Simulation summary

Task: estimate the BEEF-vdW result for Li2Bi (Cmcm) (compare: structure).
Answer: formation energy calculated with the BEEF-vdW functional -0.421 eV atom⁻¹, standard deviation σ_BEEF of the formation energy E_f 0.128 eV atom⁻¹, BEEF-vdW error estimate for the energy above the trial's reported lower-lying structure 9 meV per atom and fraction of the ensemble placing it below the lower-energy structure in its trial report 0.0 %

Task: estimate the BEEF-vdW result for Li2TbO2 (I4/mmm) (compare: mixture).
Answer: formation energy calculated with the BEEF-vdW functional -2.001 eV atom⁻¹, standard deviation σ_BEEF of the formation energy E_f 0.291 eV atom⁻¹, ensemble spread of the energy of decomposition into competing phases 65 meV per atom and fraction of the ensemble in which it is lower in energy than the mixture of competing phases 0.0 %